Computed values

We ran RPBE on Ag solute at the bcc Mo Σ5 (001) twist grain boundary (one solute atom per 0.99 nm²) (remark: only its sign in r2SCAN was checked against measurements) and found that its Rice-Wang ΔW_sep per solute, most favorable free-surface site on either side of the fracture (< 0 embrittling) is -1.72 eV.